Compound, Symmetry, Method, Mean distance d_avg of the 3 nearest atoms from the La site [angstrom]
monoclinic LaPd₃N₂I₂, Cc, DFT-PBE, 2.421